DFT results

PET-MAD-S 1.6 (machine-learned potential) gives Cs2GeCl4Br2 in I4/mmm a C44 of 8.72 GPa, a Poisson's ratio (Voigt–Reuss–Hill average) of 0.256, a polycrystalline longitudinal elastic wave velocity v_l of 2.405 km s⁻¹, a transverse acoustic velocity v_T in polycrystalline form of 1.377 km s⁻¹ and a Debye temperature (elastic) of 143.6 K.

PET-MAD-S 1.6 (machine-learned potential) predicts that BaPtH2 in R-3m has a C44 of 12.49 GPa, a Poisson's ratio (Voigt–Reuss–Hill average) of 0.311, a polycrystalline longitudinal elastic wave velocity v_l of 2.737 km s⁻¹, a transverse acoustic velocity v_T in polycrystalline form of 1.434 km s⁻¹ and a Debye temperature (elastic) of 180.8 K.

PET-OMAD-S (machine-learned potential) predicts that MgCd2ZnSe4 in P-42m has a C44 of 24.83 GPa, a Poisson's ratio (Voigt–Reuss–Hill average) of 0.350, a polycrystalline longitudinal elastic wave velocity v_l of 3.869 km s⁻¹, a transverse acoustic velocity v_T in polycrystalline form of 1.857 km s⁻¹ and a Debye temperature (elastic) of 209.6 K.

PET-OMAD-S (machine-learned potential) predicts that WTa2Pt in P4/mmm has a C44 of 105.7 GPa, a Poisson's ratio (Voigt–Reuss–Hill average) of 0.362, a polycrystalline longitudinal elastic wave velocity v_l of 4.318 km s⁻¹, a transverse acoustic velocity v_T in polycrystalline form of 2.006 km s⁻¹ and a Debye temperature (elastic) of 264.6 K.

SevenNet-0 (machine-learned potential) predicts that BaScPt2Zn in I-4m2 has a C44 of 21.76 GPa, a Poisson's ratio (Voigt–Reuss–Hill average) of 0.362, a polycrystalline longitudinal elastic wave velocity v_l of 3.160 km s⁻¹, a transverse acoustic velocity v_T in polycrystalline form of 1.468 km s⁻¹ and a Debye temperature (elastic) of 173.8 K.

PET-MAD-S 1.6 (machine-learned potential) predicts that Zr2ZnC in R-3m has a C44 of 67.05 GPa, a Poisson's ratio (Voigt–Reuss–Hill average) of 0.209, a polycrystalline longitudinal elastic wave velocity v_l of 5.475 km s⁻¹, a transverse acoustic velocity v_T in polycrystalline form of 3.321 km s⁻¹ and a Debye temperature (elastic) of 425.6 K.

SevenNet-0 (machine-learned potential) predicts that Hf2SnAs3 in P-4m2 has a C44 of 5.74 GPa, a Poisson's ratio (Voigt–Reuss–Hill average) of 0.415, a polycrystalline longitudinal elastic wave velocity v_l of 3.798 km s⁻¹, a transverse acoustic velocity v_T in polycrystalline form of 1.448 km s⁻¹ and a Debye temperature (elastic) of 179.4 K.

PET-OMAD-S (machine-learned potential) predicts that Zr2S in P6_3/mmc has a C44 of 56.02 GPa, a Poisson's ratio (Voigt–Reuss–Hill average) of 0.311, a polycrystalline longitudinal elastic wave velocity v_l of 5.389 km s⁻¹, a transverse acoustic velocity v_T in polycrystalline form of 2.823 km s⁻¹ and a Debye temperature (elastic) of 348.1 K.

PET-OMat-S (machine-learned potential) predicts that Zr6IrPd in I4/mmm has a C44 of 61.92 GPa, a Poisson's ratio (Voigt–Reuss–Hill average) of 0.327, a polycrystalline longitudinal elastic wave velocity v_l of 4.532 km s⁻¹, a transverse acoustic velocity v_T in polycrystalline form of 2.300 km s⁻¹ and a Debye temperature (elastic) of 280.0 K.

PET-MAD-S 1.6 (machine-learned potential) gives BeCd2ZnTe4 in I-4 a C44 of 27.53 GPa, a Poisson's ratio (Voigt–Reuss–Hill average) of 0.304, a polycrystalline longitudinal elastic wave velocity v_l of 3.578 km s⁻¹, a transverse acoustic velocity v_T in polycrystalline form of 1.900 km s⁻¹ and a Debye temperature (elastic) of 203.9 K.

PET-OMat-S (machine-learned potential) predicts that InGaB2N4 in I-42m has a C44 of 147.2 GPa, a Poisson's ratio (Voigt–Reuss–Hill average) of 0.245, a Vickers hardness (empirical model) of 20.22 GPa, a polycrystalline longitudinal elastic wave velocity v_l of 8.271 km s⁻¹, a transverse acoustic velocity v_T in polycrystalline form of 4.806 km s⁻¹ and a Debye temperature (elastic) of 752.6 K.

PET-OMat-S (machine-learned potential) predicts that TiMo6 in R-3m has a C44 of 106.5 GPa, a Poisson's ratio (Voigt–Reuss–Hill average) of 0.327, a polycrystalline longitudinal elastic wave velocity v_l of 6.101 km s⁻¹, a transverse acoustic velocity v_T in polycrystalline form of 3.094 km s⁻¹ and a Debye temperature (elastic) of 411.8 K.

Stillinger-Weber (force field) predicts that Hg2Zn3S2Se3 in R3m has a C44 of 24.37 GPa, a Poisson's ratio (Voigt–Reuss–Hill average) of 0.327, a polycrystalline longitudinal elastic wave velocity v_l of 4.053 km s⁻¹, a transverse acoustic velocity v_T in polycrystalline form of 2.055 km s⁻¹ and a Debye temperature (elastic) of 238.9 K.

PBEsol gives RbNaLiSb in R3m a C44 of 3.99 GPa, a Poisson's ratio (Voigt–Reuss–Hill average) of 0.238, a polycrystalline longitudinal elastic wave velocity v_l of 2.962 km s⁻¹, a transverse acoustic velocity v_T in polycrystalline form of 1.736 km s⁻¹ and a Debye temperature (elastic) of 175.8 K.

MACE-MPA-0 (machine-learned potential) predicts that BaRhCu2 in R-3m has a C44 of 9.28 GPa and a Poisson's ratio (Voigt–Reuss–Hill average) of 0.342.

PET-OMAD-S+D3(BJ) (machine-learned potential) predicts that CsMgAgTe2 in I-4m2 has a C44 of 17.47 GPa, a Poisson's ratio (Voigt–Reuss–Hill average) of 0.265, a polycrystalline longitudinal elastic wave velocity v_l of 2.947 km s⁻¹, a transverse acoustic velocity v_T in polycrystalline form of 1.666 km s⁻¹ and a Debye temperature (elastic) of 178.1 K.